Computed values

We ran PBEsol ΔSCF on r²SCAN+rVV10 geometries on a C atom (in a molecule with no bond to the surface; bonded to 3 H and C; one of 4 alike) of intact adsorbed SiH2(NEt2)2 on amorphous SiO2 with 4.1 Si-CH3 per nm² (coverage 0.69 per nm²) (remark: its lab check passed, but had no case like this; one small patch, and a learned potential made the glass) and found that its core-level C 1s binding energy (from the vacuum level of the adsorbate-free surface, calibrated to one measured line) is 289.08 eV.